First-principles data

Compound	System	Theory	Remark	Result
indium gallium oxide (amorphous, 2 In per 1 Ga)	O atom (bonded to 2 In and 1 Ga; to 3 In and 1 Ga without the defect; 3.72 Å from the defect) at interstitial H (charge +1; as a hydroxyl; nearest metals In at 2.6 Å, Ga at 2.6 Å, In at 2.7 Å, In at 2.8 Å and In at 3.5 Å)	r2SCAN	such values missed their lab check; a learned potential made the glass	C_Q(¹⁷O) 4.09 MHz; η$_{Q}$ 0.56
bare Pt(111)	Hf atom (in C6H18HfN3; bonded to 3 N, and to 3 Pt of the surface) of the adsorbed product of the step Hf(NMe2)4 → Hf(NMe2)3* + NMe2*, coverage 0.94 per nm²	RPBE ΔSCF on r²SCAN+rVV10 geometries	not checked against measurements; the program warned about the relaxation's electronic state; the product may have lower forms; less sure for a transition metal in a compound	ΔBE Hf 4f7/2 + φ (ref. Hf bonded to 4 N in gaseous Hf(NMe2)4, φ of the adsorbate-free surface) 0.44 eV
hydroxylated α-cristobalite SiO$_{2}$(101) (single silanols, 4.9 OH/nm²)	Al atom (in C4H10AlO3; bonded to 2 C, and to 2 O of the surface) of the adsorbed product of the step O-AlEt2* + O3 → O-AlEt(CH2CH2-OOOH)* (earlier: AlEt3 monomer binds at O-H and loses Et as C2H6), adsorbed at an areal density of 0.61/nm²	PBEsol ΔSCF on r²SCAN+rVV10 geometries	not checked against measurements; the product may have lower forms	Al 2p3/2 BE shift vs. Al bonded to 3 C in AlEt3(g) 0.05 eV
CH$_{3}$CH$_{2}$O on Cp-precovered Rh(111) (1.9 Cp/nm²)	surface cell area 1.57 nm²	RPBE//rev-vdW-DF2	the same calculation in rev-vdW-DF2 missed its lab check on clean surfaces; the clean surface's cell may differ in width	ΔE$_{ads}$ relative to the clean surface (positive = weaker adsorption) 0.26 eV